hexagonal Fe1 Y1 in #194; r2SCAN+rVV10; exfoliation energy per unit area: 92.6 meV Å⁻²; energy of exfoliation: 297 meV per atom; monolayer DOS at EF: 0.78 per eV per atom; work function of the layer: 3.24 eV; monolayer total magnetic moment: 1.84 μB per formula unit